DFT results

DFT-PBEsol gives the (101) surface of CuO (space group P42/mmc) (10.1 Å film) an average nearest-neighbour interatomic distance of 1.884 angstrom, a film thickness t from the outermost nuclear positions of 8.655 angstrom and a shortest nearest-neighbor distance of 1.833 angstrom.
DFT-PBEsol predicts that Ta3CN2(010) (space group Cm) (8.9 Å film) has an average nearest-neighbour interatomic distance of 2.128 angstrom, a film thickness t from the outermost nuclear positions of 7.228 angstrom and a shortest nearest-neighbor distance of 2.003 angstrom.
DFT-PBEsol predicts that Ag3In2BiO6(010) (space group C2/m) (15.3 Å film) has an average nearest-neighbour interatomic distance of 2.086 angstrom, a film thickness t from the outermost nuclear positions of 13.69 angstrom and a shortest nearest-neighbor distance of 2.017 angstrom.
DFT-PBE predicts that SnSeS(110) (space group Imma) (13.5 Å film) has an average nearest-neighbour interatomic distance of 2.607 angstrom, a film thickness t from the outermost nuclear positions of 11.61 angstrom and a shortest nearest-neighbor distance of 2.502 angstrom.
DFT-r2SCAN gives ZrOSe(100) (space group P4/nmm) (3.6 Å film) an average nearest-neighbour interatomic distance of 2.327 angstrom, a film thickness t from the outermost nuclear positions of 3.100 angstrom and a shortest nearest-neighbor distance of 2.112 angstrom.
DFT-PBE gives ZrTaMo(010) (space group Cmmm) (13.9 Å film) an average nearest-neighbour interatomic distance of 2.696 angstrom, a film thickness t from the outermost nuclear positions of 11.46 angstrom and a shortest nearest-neighbor distance of 2.585 angstrom.
DFT-PBEsol gives C40 tantalum digermanide(0001) (9.0 Å film) an average nearest-neighbour interatomic distance of 2.608 angstrom, a film thickness t from the outermost nuclear positions of 7.098 angstrom and a shortest nearest-neighbor distance of 2.558 angstrom.
DFT-PBEsol predicts that W2MoCrN4(010) (space group Cm) (4.2 Å film) has an average nearest-neighbour interatomic distance of 2.012 angstrom, a film thickness t from the outermost nuclear positions of 2.708 angstrom and a shortest nearest-neighbor distance of 1.949 angstrom.
DFT-PBE predicts that Cd2ZnTe3(11-20) (space group P3m1) (9.2 Å film) has an average nearest-neighbour interatomic distance of 2.729 angstrom, a film thickness t from the outermost nuclear positions of 7.575 angstrom and a shortest nearest-neighbor distance of 2.623 angstrom.
DFT-PBEsol gives TaW2(001) (space group Fmmm) (6.8 Å film) an average nearest-neighbour interatomic distance of 2.741 angstrom, a film thickness t from the outermost nuclear positions of 4.464 angstrom and a shortest nearest-neighbor distance of 2.741 angstrom.
DFT-PBEsol gives Sr3Fe2O5(010) (space group Immm) (3.8 Å film) an average nearest-neighbour interatomic distance of 2.059 angstrom, a film thickness t from the outermost nuclear positions of 2.872 angstrom and a shortest nearest-neighbor distance of 1.856 angstrom.
DFT-PBEsol predicts that PtTe(10-11) (space group R-3m) (10.1 Å film) has an average nearest-neighbour interatomic distance of 2.571 angstrom, a film thickness t from the outermost nuclear positions of 10.61 angstrom and a shortest nearest-neighbor distance of 2.561 angstrom.
DFT-r2SCAN predicts that yttrium niobate(001) (space group P2/c) (10.5 Å film) has an average nearest-neighbour interatomic distance of 1.944 angstrom, a film thickness t from the outermost nuclear positions of 9.943 angstrom and a shortest nearest-neighbor distance of 1.831 angstrom.
DFT-PBEsol gives a (001) film of Mg2Ag (about 10 Å thick, with Li for the outermost Mg) an average nearest-neighbour interatomic distance of 2.786 angstrom, a distance between the outermost atomic planes of 8.048 angstrom and a substituent–host nearest-neighbor distance in the film of 2.778 angstrom.
DFT-PBE gives ZrSiC2(11-20) (space group P6_3mc) (8.3 Å film) an average nearest-neighbour interatomic distance of 1.936 angstrom, a film thickness t from the outermost nuclear positions of 6.971 angstrom and a shortest nearest-neighbor distance of 1.791 angstrom.
DFT-r2SCAN predicts that B-tantalum pentoxide(001) (13.4 Å film) has an average nearest-neighbour interatomic distance of 1.878 angstrom, a film thickness t from the outermost nuclear positions of 14.59 angstrom and a shortest nearest-neighbor distance of 1.737 angstrom.
PBE+D3(BJ) predicts that a freestanding sheet of SnPtS2Se2 (space group C2/m) (2 layers) has an average nearest-neighbour interatomic distance of 2.483 angstrom, a distance between the outermost atomic planes of 8.851 angstrom and a mean interlayer spacing ⟨d⟩ of 5.699 angstrom.
DFT-PBE gives Sc2TaNbN4(11-20) (space group P-6m2) (7.7 Å film) an average nearest-neighbour interatomic distance of 2.103 angstrom, a film thickness t from the outermost nuclear positions of 6.165 angstrom and a shortest nearest-neighbor distance of 1.966 angstrom.
DFT-PBE gives the (100) surface of CeRuPO (space group P4/nmm) (4.0 Å film) an average nearest-neighbour interatomic distance of 2.236 angstrom, a film thickness t from the outermost nuclear positions of 2.492 angstrom and a shortest nearest-neighbor distance of 2.232 angstrom.
rev-vdW-DF2 predicts that a sheet of PtP2SnSe6 (space group C2) (2 layers) has an average nearest-neighbour interatomic distance of 2.303 angstrom, a distance between the outermost atomic planes of 10.82 angstrom and a mean interlayer spacing ⟨d⟩ of 6.819 angstrom.
DFT-PBEsol gives a freestanding sheet of InGa5Se3S3 an average nearest-neighbour interatomic distance of 2.401 angstrom, a distance between the outermost atomic planes of 5.001 angstrom, a unit cell dimension a of 3.711 angstrom, a unit-cell edge length b of 19.28 angstrom, a mean interatomic distance between indium and its 4 nearest neighbouring atoms of 2.525 angstrom and a mean interatomic distance between gallium and its 4 nearest neighbouring atoms of 2.437 angstrom.
DFT-PBE predicts that BiSbTe3(100) (space group Immm) (9.1 Å film) has an average nearest-neighbour interatomic distance of 2.911 angstrom, a film thickness t from the outermost nuclear positions of 8.354 angstrom and a shortest nearest-neighbor distance of 2.772 angstrom.
DFT-PBEsol predicts that a (110)-oriented surface of galena (lead sulfide) (12.5 Å film) has an average nearest-neighbour interatomic distance of 2.758 angstrom, a film thickness t from the outermost nuclear positions of 10.44 angstrom and a shortest nearest-neighbor distance of 2.740 angstrom.
DFT-PBE gives Cd2ZnS2Se(11-20) (space group P3m1) (8.3 Å film) an average nearest-neighbour interatomic distance of 2.438 angstrom, a film thickness t from the outermost nuclear positions of 7.000 angstrom and a shortest nearest-neighbor distance of 2.312 angstrom.
DFT-PBEsol predicts that ordered NiGe0.5Si0.5(100) (space group Pmn2_1) (8.4 Å film) has an average nearest-neighbour interatomic distance of 2.273 angstrom, a film thickness t from the outermost nuclear positions of 6.809 angstrom and a shortest nearest-neighbor distance of 2.225 angstrom.
DFT-PBE predicts that a freestanding sheet of Sn2SiGeSe8 has an average nearest-neighbour interatomic distance of 2.568 angstrom, a distance between the outermost atomic planes of 3.140 angstrom, a unit cell dimension a of 7.443 angstrom, a unit-cell edge length b of 12.93 angstrom, a mean interatomic distance between germanium and its 6 nearest neighbouring atoms of 2.623 angstrom and a mean interatomic distance between silicon and its 6 nearest neighbouring atoms of 2.524 angstrom.
DFT-PBE predicts that TiAl4(001) (space group Immm) (21.1 Å film) has an average nearest-neighbour interatomic distance of 2.778 angstrom, a film thickness t from the outermost nuclear positions of 19.83 angstrom and a shortest nearest-neighbor distance of 2.747 angstrom.
DFT-PBEsol gives Ti2NbN3(001) (space group I4/mmm) (12.8 Å film) an average nearest-neighbour interatomic distance of 2.078 angstrom, a film thickness t from the outermost nuclear positions of 10.85 angstrom and a shortest nearest-neighbor distance of 2.008 angstrom.
DFT-PBEsol gives ordered Hf0.5Ti0.5O2(001) (space group P2_1) (15.1 Å film) an average nearest-neighbour interatomic distance of 1.969 angstrom, a film thickness t from the outermost nuclear positions of 14.37 angstrom and a shortest nearest-neighbor distance of 1.880 angstrom.
DFT-PBE gives TiTaSi2(100) (space group Immm) (3.6 Å film) an average nearest-neighbour interatomic distance of 2.557 angstrom, a film thickness t from the outermost nuclear positions of 1.945 angstrom and a shortest nearest-neighbor distance of 2.547 angstrom.
DFT-PBE predicts that the (100) surface of GeSiO4 (space group Cmmm) (12.3 Å film) has an average nearest-neighbour interatomic distance of 1.782 angstrom, a film thickness t from the outermost nuclear positions of 11.86 angstrom and a shortest nearest-neighbor distance of 1.698 angstrom.
rev-vdW-DF2 gives a sheet of MoSn2S6 (space group R-3) (2 layers) (remark: doubtful: the cells may differ in a second way, such as a distortion that only some of them made, so their differences needn't come from the stated change) an average nearest-neighbour interatomic distance of 2.445 angstrom, a distance between the outermost atomic planes of 8.361 angstrom and a mean interlayer spacing ⟨d⟩ of 5.552 angstrom.